DFT results

Calculations on the initial uptake of dichlorobis(cyclopentadienyl)hafnium after the inhibitor aniline (100 Pa; a layer with a one-molecule gap in each cell wherever it stays) on pristine W(110) compared to a-SiO₂ with a surface OH density of 4.1 per nm² (gas-phase precursor at a pressure of 10 Pa) with transition-state theory on optB88-vdW//r²SCAN+rVV10 (no better than guessing on published processes) (remark: r2SCAN+rVV10 missed its lab check on sticking probabilities; first steps on ideal surfaces, not a film's selectivity; one patch of a glass that a learned potential made; the limits are for a further step that takes 1 s or no time; the reference surface relaxed to a lower form; the slab has a lower form; this approach missed its lab check on selectivity; uptake on SiO2 may be too low; uptake on W(110) may be too high) yield a lower bound on log10(r_uptake on W(110) / r_uptake on SiO₂) at 150 °C of -0.1, a lower bound on log10(r_uptake on W(110) / r_uptake on SiO₂) at 250 °C of -1.0, a lower bound on log10(r_uptake on W(110) / r_uptake on SiO₂) at 350 °C of -2.7, a log10(uptake rate on W(110) / uptake rate on SiO₂) at 150 °C, upper limit of 1.0, a log10(uptake rate on W(110) / uptake rate on SiO₂) at 250 °C, upper limit of 2.2 and a log10(uptake rate on W(110) / uptake rate on SiO₂) at 350 °C, upper limit of 3.0.